First-principles data

Within rev-vdW-DF2, the band of the rock of NH2 bonded to Si (the higher in wavenumber of 2 such; 2 modes per cell) at the reacting site after the step N-H* + HfCl4 → N-HfCl3* + HCl on β-Si3N4(10-10) with 4.5 NH2 and 4.5 NH per nm² (1.3 nm² cell) (remark: such values missed their lab check in r2SCAN+rVV10; the product may have lower forms) is found to have a harmonic wavenumber (intensity-weighted mean) of 913 cm-1.
Within LAK on r2SCAN geometries, an O atom (bonded to 2 In and 1 Ga; 3.35 Å from the defect) at an O vacancy holding one H (charge +1; as H on metal; the missing O was bonded to 2 In and 1 Ga; nearest metals Ga at 2.0 Å, In at 2.3 Å, In at 2.7 Å, Zn at 3.7 Å and Ga at 3.8 Å) in In-Ga-Zn oxide (amorphous, 10:1:1 metal atomic ratio) (remark: such values missed their lab check; a learned potential made the glass) is found to have a quadrupole coupling C_Q of ¹⁷O of 4.64 MHz.
Ge on Ga's site next to Li on Ga's site in wurtzite GaN (P63mc) (net spin 2 μB at charge +1 and 1 μB at charge 0) was studied in DD-r2SCAN (remark: from an extrapolated curve; such values missed their lab check), where its relaxation energy (charge +1, from the geometry of charge 0) equals 0.62 eV and its Huang Rhys factor (charge +1, from the geometry of charge 0) equals 15.
an atomic H adsorbate on the Si termination of Mo₃Si(110) after preadsorption of N(CH₃)₂ to a surface density of 3.7 per nm² (slab area 1.35 × 10⁻¹⁴ cm² per cell) was studied in rev-vdW-DF2 (remark: the search may have missed a lower arrangement of the layer), where its shortest bond from adsorbate H to surface Mo equals 1.90 Å.
Within r2SCAN+rVV10, the 8-formula-unit perovskite BaZrO₃ cell containing 1 N and 1 F in place of O atoms (lowest-energy configuration found, zero stress, space group Pmm2) (remark: not checked against measurements; its symmetry isn't settled) is found to have an effective coordination number of Zr of 5.9, a largest displacement of Zr from its ideal site of 0.13 Å, a largest displacement of O from its ideal site of 0.20 Å, a largest displacement of N from its ideal site of 0.11 Å and a largest displacement of F from its ideal site of 0.12 Å.
the MoO₂Cl₂···HCOOH reactant complex on the gas-phase addition pathway to MoO(HCOO)(OH)Cl₂ (spin-zero state) was studied in ωB97X-D3(BJ), where its entropy at 298 K and 1 bar relative to the separated reactants equals -164.5 J/(mol K) and its total Hirshfeld charge on the first reactant's atoms equals -0.09 e.
Within DFT (r2SCAN), AlP (F-43m) at 6.25% Se occupancy of the P site (1.5×10²¹ Se atoms per cm³) (periodically doped with neutral impurities, r2SCAN cell parameters from before doping, excluding SOC) (remark: not checked against measurements) is found to have a Fermi level above the conduction band edge of 0.494 eV.
Within r2SCAN ΔSCF on HSE06 geometries, a Zn atom (bonded to 1 N at 1.90 Å and 3 O at 1.96 to 2.18 Å; bonded to the added N; 0.1 Å into the amorphous Al2O3 from the interface) at an O vacancy with 2 N in place of 2 O beside it (charge 0; 0.7 Å into the amorphous Al2O3 from the interface) in a stack of amorphous Al2O3 on amorphous InGaZn4O7 (remark: atoms' shifts narrowly missed their lab check; one small model of the interface; includes a wider rearrangement of the stack; atoms move off their sites; includes this model's interface dipole) is found to have a core-level Zn 2p binding-energy shift (relative to the mean line inside the amorphous InGaZn4O7 without the defect) of 0.45 eV.
Within DFT-PBEsol, the band of the antisymmetric Mo-F stretch of F bonded to Mo (one mode per cell) at the reacting site after the step MoF6 → MoF5* + F* on (1̄11)-oriented monoclinic HfO₂ with a bare surface (computational cell 1.3 nm² in area) (remark: other bonds also changed, which the equation doesn't show; the product may have lower forms) is found to have a mean length of the stretching bonds of 1.847 Å.
Within HSE06 (partly with r2SCAN force constants) + T-matrix and Boltzmann transport, Co on Ge's site in diamond-cubic Ge (Fd-3m) (neutral, 1 unpaired electron, 1e20 defects/cm³) (remark: the same calculation in r2SCAN missed its lab check; leaves out scattering by the defect's spin or reorientation; from a small supercell, whose images affect the defect strongly) is found to have a reduction of the lattice thermal conductivity at 300 K of 49 % and an added thermal resistivity at 300 K of 14 m K/kW.
the aqueous cleavage of the Y-O bond of YCl2(H2O)-OY(OH)2(H2O) (a cluster model of Y2O3) by HF (3 further explicit waters, etchant at 1 mol/L, a path on which the metal first binds the new group) was studied in r2SCAN-D4/SMD//B3LYP-D4 (remark: this method missed its lab check; another path, with a much lower barrier, may be taken instead; the metal has fewer neighbors than in many solids, so may react far more easily than its film; the metal may hold too few waters; ωB97M-V's barriers on metals are below measured ones; forms with a further bridge, which can be much lower, were left out), where its Gibbs energy barrier at 25 °C (largest rise from the reactants or any minimum reached first) equals 43.6 kJ/mol and its log10 of the Eyring rate per bond in s⁻¹ (25 °C, 1 mol/L of etchant) equals 5.2.
Within PBEsol + non-self-consistent spin-orbit coupling on rescaled r2SCAN geometries, a freestanding [100]-oriented nanowire, 1.34 nm in diameter, of Os₂Al₃ (I4/mmm, #139) (longitudinal transport at 300 K, one 32-atom Al₁₉Os₁₃ unit per period) (remark: not checked against measurements; functionals differ widely on its moments; its moments gain little, and may vanish with more k-points) is found to have a ballistic conductance (Fermi level shifted by -0.2 eV) of 10.5 G₀, a ballistic conductance (Fermi level shifted by -0.1 eV) of 11.2 G₀, a ballistic conductance (Fermi level shifted by +0.1 eV) of 11.4 G₀ and a ballistic conductance (Fermi level shifted by +0.2 eV) of 11.8 G₀.
CH₃CH(CH₃)NH(ads) → CH₃CH(CH₃)N(ads) + H(ads) on Al-terminated Ni₂Al₃(101̄1) was studied in r2SCAN+rVV10//rev-vdW-DF2 (remark: not checked against measurements), where its reaction energy (each species adsorbed separately) equals -0.05 eV.
Within r2SCAN with HSE06 band edges, interstitial tantalum in Al₇BN₈ (Cm, #8) (chemically ordered alloy, elemental reservoirs (Δμi = 0 for all species)) (remark: a lower state may be missing; the guest may have taken a host atom's site; an unsure finite-size correction; not checked against measurements) is found to have a formation energy with Fermi level in mid gap of 3.48 eV and a most stable charge with Fermi level in mid gap of 3 e.
Within r2SCAN molecular dynamics, a recoil event initiated on the phosphorus sublattice of GaP (gallium(III) phosphide) (F4̄3m, #216) (E_PKA = 15.7 eV, one run, T = 0 K, 144 atoms, CN = 4 (Ga), initial velocity along [1 0.08 0.09], 55° off the PKA→bonded neighbor vector, impact parameter b = 1.4 Å to Ga 4.3 Å ahead) is found to have a time of the highest potential energy of 75.6 fs, a distance of the struck atom from its site (at the highest potential energy) of 3.29 Å, a closest Ga-Ga approach in the cell of 2.51 Å, a closest Ga-P approach in the cell of 1.86 Å and a closest P-P approach in the cell of 1.88 Å.
Within hybrid DFT (HSE06), zinc on the gallium site next to nitrogen on the oxygen site in β-gallium(III) oxide (C2/m, #12) (charge +2, spin 1, on the Ga site with 4 O at a mean 1.84 Å and the O site with 3 Ga at a mean 1.91 Å, about C1 symmetry, nucleus: O with 2 Ga at 1.81 to 1.89 Å and 1 Zn at 1.86 Å, 2.96 Å from the atom with the most spin) (remark: the ground state is unsure) is found to have a net p spin on the atom (in its PAW sphere) of 0.020 electrons.
Within hybrid DFT (HSE06), a V_N–F complex near the Si₃N₄/polar Al₀.₂₅Ga₀.₇₅N interface (d = 1.2 Å into a-Si₃N₄ from the metal-polar (0001) Al₀.₂₅Ga₀.₇₅N interface (#1)) (remark: one site in one model; not checked against measurements) is found to have a binding energy (positive if bound) relative to a free F atom (charge +2 before and after) of 6.55 eV, a binding energy (positive if bound) relative to a free F atom (charge +1 before and after) of 4.45 eV, a binding energy (positive if bound) relative to a free F atom (charge 0 before and after) of 5.23 eV, a binding energy (positive if bound) relative to a free F atom (Fermi level at the VBM of Al0.25Ga0.75N) of 5.20 eV, a binding energy (positive if bound) relative to a free F atom (Fermi level at mid-gap of Al0.25Ga0.75N) of 5.40 eV and a binding energy (positive if bound) relative to a free F atom (Fermi level at the CBM of Al0.25Ga0.75N) of 4.65 eV.
Within harmonic transition-state theory on RPBE//rev-vdW-DF2, the reaction N2H4* → 2 NH2* on Ir(111) precovered with 7.8 CO per nm² (1.03 nm² cell) (remark: the layer rearranges into a higher form than its reference, and a lower one may exist; the saddle is mainly another motion than the bond's breaking) is found to have a log10 of the forward rate constant in s⁻¹ (200 °C) of 7.9, a log10 of the forward rate constant in s⁻¹ (300 °C) of 9.0, a log10 of the forward rate constant in s⁻¹ (400 °C) of 9.8 and a log10 of the backward rate constant in s⁻¹ (300 °C, per site at unit coverages) of 2.0.
Interstitial hydrogen next to scandium on the silicon site in 4H-silicon carbide (4H polytype, charge -2, on the Si site with 4 C at 1.88 to 1.89 Å, atom: C with 3 Si at 1.80 to 1.83 Å and 1 Sc at 2.13 Å, 2.1 Å from the defect) was studied in HSE06 ΔSCF on r2SCAN geometries (remark: such values missed their lab check), where its core-level C 1s binding-energy shift (relative to the same site in the perfect crystal) equals -1.98 eV and its core-level C 1s binding-energy shift (relative to the mean over C's sites in the perfect crystal) equals -2.00 eV.
A top Ga atom (originally bonded to 5 F) carrying 1 NH3 on amorphous GaF₃ (periodic surface cell, 1.39 nm² in area) was studied in r2SCAN+rVV10 (remark: one site of one small amorphous model), where its Bader charge of the Ga atom equals 2.11 e, its total Bader charge of the ligands equals 0.21 e, its outward displacement of the Ga atom equals 0.18 Å, its length of the Ga atom's shortest bond to the surface equals 1.92 Å and its number of the Ga atom's remaining bonds to the surface equals 3.
Within PBE0-D3(BJ)/SMD//B3LYP-D4, the aqueous oxidation of the Si-C bond of Si(OH)2F-CH3 (a cluster model of a low-k organosilicate) by H2O2 with F⁻ (3 further explicit waters, etchant at 1 mol/L, its parts already together, multistep oxidation) (remark: this method missed its lab check) is found to have a Gibbs energy barrier at 25 °C (largest rise from the reactants or any minimum reached first) of 129.1 kJ/mol and a log10 of the Eyring rate per bond in s⁻¹ (25 °C, 1 mol/L of preassociated etchant) of -9.8.
Te substituting for As at the As-core 60° perfect dislocation in GaAs (gallium(III) arsenide) (F4̄3m, #216) (Burgers vector 1/2⟨110⟩, line along ⟨110⟩, glide plane (111), core structure: glide set, with a 5/7 ring and a single period, one defect per 16.0 Å of line) was studied in HSE06 on r2SCAN geometries (remark: the same calculation in r2SCAN missed its lab check in Si; includes the potential of a charged line, which depends on the cell), where its binding energy to the dislocation (positive if they attract, Fermi level 0.17 eV above the valence band) equals 0.37 eV and its binding energy to the dislocation (positive if they attract, Fermi level 1.08 eV above the valence band) equals 0.37 eV.
An oxygen vacancy defect next to tungsten on the hafnium site in HfZrO₄ (HZO) (Pc, #7) (polar orthorhombic phase, Hf and Zr in alternate (001) planes, charge +3, spin 1/2, on the O site with 2 Hf and 2 Zr at a mean 2.19 Å, about C1 symmetry, nucleus: O with 1 W at 1.98 Å and 2 Zr at 2.08 to 2.21 Å, 1.98 Å from the atom with the most spin) was studied in hybrid DFT (HSE06) (remark: the sign means little, as η is near 1), where its quadrupole coupling eQVzz/h of ¹⁷O equals 2.86 MHz and its field-gradient asymmetry η equals 0.97.
the reaction CuH* + H* → Cu* + H2* on Al/Cu-terminated θ-CuAl2(101) was studied in harmonic transition-state theory on optB88-vdW//rev-vdW-DF2 (remark: the same calculation in rev-vdW-DF2 missed its lab check on barriers; the saddle is only one stage's, and another may be higher; DFT didn't follow the whole path), where its log10 of the forward rate constant in s⁻¹ (200 °C, per site at unit coverages) equals 2.6, its log10 of the forward rate constant in s⁻¹ (300 °C, per site at unit coverages) equals 4.6, its log10 of the forward rate constant in s⁻¹ (400 °C, per site at unit coverages) equals 6.0 and its log10 of the backward rate constant in s⁻¹ (300 °C, per site at unit coverages) equals 3.6.